DFT results

| formula | system | method | remark | result |
|---|---|---|---|---|
| low-density amorphous SiO<sub>2</sub> | one Xe atom, at one cell's lowest site, centred 3.75 Å from the nearest atom of the undisturbed glass, closest contact Xe to O 3.76 Å, at rest | r2SCAN+rVV10 | the glass is a bond-switching model | QTAIM charge of Xe 0.02 e; greatest distance moved by any atom of the glass 0.01 Å; deformation energy of the glass 0.00 eV |
| Si(100)-(2×1), with one H on each dimer atom | Xe atom (no bond to the surface) of reacted XeF2 (split into Xe (with no bond to the surface) and 2 × F (on Si)), coverage 0.85 per nm² | r2SCAN on r2SCAN+rVV10 geometries | other products may be lower | ground-state Bader charge of Xe 0.01 e; q<sub>Bader</sub>(Xe) with the core hole (hole charge included) 0.97 e; number of electrons gained by the adsorbate on core-hole formation from Bader analysis, which overestimates the charge transfer 0.06 |
| hydrogenated amorphous silicon carbon nitride (SiCN:H) with 39 at.% H (model composition Si<sub>36</sub>N<sub>22</sub>C<sub>28</sub>H<sub>54</sub>) | one Xe atom, at one cell's lowest site, centred 2.06 Å from the nearest atom of the undisturbed glass, closest contact Xe to H 2.90 Å, at rest | r2SCAN+rVV10 | the glass is a bond-switching model | QTAIM charge of Xe 0.03 e; greatest distance moved by any atom of the glass 1.41 Å; deformation energy of the glass 0.17 eV |
| low-k organosilicate glass (SiCOH) with a 2:3 CH3:Si ratio (Si<sub>27</sub>C<sub>18</sub>O<sub>45</sub>H<sub>54</sub> supercell) | one Xe atom, at one cell's bottleneck, centred 1.86 Å from the nearest atom of the undisturbed glass, closest contact Xe to H 3.00 Å, at the transition state | r2SCAN+rVV10 | the glass is a bond-switching model; one of the path's saddles is unconfirmed, so the barrier may be too low; a lower path may be missing | QTAIM charge of Xe 0.03 e; greatest distance moved by any atom of the glass 1.99 Å; deformation energy of the glass 0.63 eV |
| amorphous silicon oxycarbide with 9% C and no H (modelled as Si42C10O64) | one Xe atom, at one cell's bottleneck, in a ring of 9 Si and 9 O atoms, centred 2.46 Å from the nearest atom of the undisturbed glass, closest contact Xe to O 2.73 Å, at the transition state | r2SCAN+rVV10 | the glass is a bond-switching model | QTAIM charge of Xe 0.06 e; greatest distance moved by any atom of the glass 0.46 Å; deformation energy of the glass 0.65 eV |
| OSG network (SiCOH) of composition Si<sub>22</sub>C<sub>22</sub>O<sub>33</sub>H<sub>66</sub> with as many CH3 groups as silicon atoms | one Xe atom, at one cell's bottleneck, centred 1.77 Å from the nearest atom of the undisturbed glass, closest contact Xe to H 2.82 Å, at the transition state | r2SCAN+rVV10 | the glass is a bond-switching model | QTAIM charge of Xe 0.02 e; greatest distance moved by any atom of the glass 2.74 Å; deformation energy of the glass 0.33 eV; residual strain energy E<sub>strain</sub> after removing the gas 0.09 eV |
| C<sub>96</sub>H<sub>54</sub> model of a-C:H at 36 at% H | one Xe atom, at one cell's bottleneck, in a ring of 24 C atoms, centred 1.79 Å from the nearest atom of the undisturbed glass, closest contact Xe to H 2.27 Å, at the transition state | r2SCAN+rVV10 | the glass is a bond-switching model | QTAIM charge of Xe 0.06 e; greatest distance moved by any atom of the glass 0.93 Å; deformation energy of the glass 1.34 eV |
| threefold-coordinated (sp²) amorphous BN | one Xe atom, at one cell's bottleneck, in a ring of 8 B and 8 N atoms, centred 2.44 Å from the nearest atom of the undisturbed glass, closest contact Xe to B 2.63 Å, at the transition state | r2SCAN+rVV10 | the glass is a bond-switching model | QTAIM charge of Xe 0.07 e; greatest distance moved by any atom of the glass 0.30 Å; deformation energy of the glass 0.79 eV |
| OH-containing amorphous SiO<sub>2</sub> (OH/Si molar ratio 1/6, cell composition Si<sub>36</sub>O<sub>75</sub>H<sub>6</sub>) | one Xe atom, at one cell's lowest site, centred 3.08 Å from the nearest atom of the undisturbed glass, closest contact Xe to O 3.21 Å, at rest | r2SCAN+rVV10 | the glass is a bond-switching model | QTAIM charge of Xe 0.05 e; greatest distance moved by any atom of the glass 0.28 Å; deformation energy of the glass 0.09 eV |